DFT results

Compound; Case; Method; Remark; Result
thermally driven atomic layer deposition of ruthenium on its own (0001) surface with HCOOH dosed after Ru(cod)(CO)3; doses: 10 Pa for 2 s then 100 Pa for 10 s, with 5 s purges, cod: 1,5-cyclooctadiene; a mean-field microkinetic model on r²SCAN+rVV10//rev-vdW-DF2 (worse than guessing on published processes); "this model missed its lab check; the model has no sink for the precursor's carbon, so any that stays limits growth; no growth of Ru, with solid C favoured; that may be false, as this functional puts deposition too far uphill"; "net Ru growth per cycle at 100 °C 0.00 atoms/nm²; net Ru growth per cycle at 200 °C 0.00 atoms/nm²; net Ru growth per cycle at 300 °C 0.00 atoms/nm²"
thermal ALD of RuSi on Ru/Si-terminated CsCl-type RuSi(110) from [RuCl2(CO)3]2, then SiH4, then H2; doses: 10 Pa for 2 s then 100 Pa for 10 s then 100 Pa for 10 s, with 5 s purges; a mean-field microkinetic model on optB88-vdW//rev-vdW-DF2 (worse than guessing on published processes); "this model missed its lab check; growth from the precursor alone may be false; the model has no sink for the precursor's carbon, so any that stays limits growth; some by-products' volatility is assumed; unlimited, CVD-like growth from an endless supply of gas, off the film's composition; the amount may depend on the film's assumed reach"; "net Ru growth per cycle at 400 °C 70 atoms/nm²; net Si growth per cycle at 400 °C 100 atoms/nm²"